{"compound": "Si₂CGe", "space_group": "Fmm2", "system": "[001] axis strained uniaxially by -0.8%", "method": "GGA-PBEsol", "atomic volume [Å³ per atom]": 16}
{"compound": "CoPt₄", "space_group": "I4/mmm", "method": "HSE", "atomic volume [Å³ per atom]": 15}